First-principles data

formula, symmetry, case, theory, E_form (EF at midgap) [eV]
BaGeSiS4, P21/m, "substitutional gallium impurity at the germanium site (Ga_{Ge}), in the growth that favours it most", r2SCAN+rVV10 with HSE06 band edges, 1.34